First-principles data

compound	symmetry	case	method	remark	shortest Ag–Al bond length, q = -1 [Å]
AlSb	#216	Ag at an interstitial site	HSE06 hybrid DFT	the guest may have taken a host atom's site	2.53